Computed values

formula, space group, system, method, remark, result
o-HfO2, Pca21, "Ta_Hf-H_i, charge -1, spin 1/2, about C1 symmetry, nucleus: O with 1 Ta at 2.13 Å and 3 Hf at 2.19 to 2.25 Å, 2.13 Å from the atom with the most spin", r2SCAN on HSE06 geometries, the electron may be partly the host's own; in a test radical the isotropic part was over 25% off the all-electron value, isotropic ¹⁷O hyperfine coupling a -3.20 MHz; axial ¹⁷O hyperfine coupling b (A∥ = a + 2b) -4.10 MHz
hafnon (HfSiO4), -, "point defect La_Hf, charge +1, spin 1, about C1 symmetry, nucleus: O with 1 Si at 1.65 Å and 2 Hf at 2.16 to 2.29 Å, 2.26 Å from the atom with the most spin", r2SCAN on HSE06 geometries, the defect's images may have set the spin's place; in a test radical the isotropic part was over 25% off the all-electron value, isotropic ¹⁷O hyperfine coupling a -30.6 MHz; axial ¹⁷O hyperfine coupling b (A∥ = a + 2b) -25.3 MHz
ordered Hf0.5Zr0.5O2, Pc, "point defect Ta_Hf, polar orthorhombic phase, Hf and Zr in alternate (001) planes, charge -1, spin 1, about C1 symmetry, nucleus: O with 2 Zr at 2.12 to 2.25 Å, 1 Hf at 2.16 Å and 1 Ta at 2.17 Å, 2.17 Å from the atom with the most spin", HSE06, -, isotropic ¹⁷O hyperfine coupling a 0.51 MHz; axial ¹⁷O hyperfine coupling b (A∥ = a + 2b) 2.21 MHz; quadrupole coupling eQVzz/h of ¹⁷O -1.68 MHz; field-gradient asymmetry η 0.61; net spin on the atom (in its Voronoi cell) 0.077 electrons; net p spin on the atom (in its PAW sphere) 0.015 electrons
monoclinic ZrO2, -, "point defect Au_Zr, charge -2, spin 1/2, about C1 symmetry, nucleus: O with 2 Zr at 1.98 to 2.12 Å and 1 Au at 2.06 Å, 2.06 Å from the atom with the most spin", DD-PBE0 on HSE06 geometries, -, isotropic ¹⁷O hyperfine coupling a -59.1 MHz; axial ¹⁷O hyperfine coupling b (A∥ = a + 2b) -14.6 MHz; quadrupole coupling eQVzz/h of ¹⁷O -4.12 MHz; net spin on the atom (in its Voronoi cell) 0.090 electrons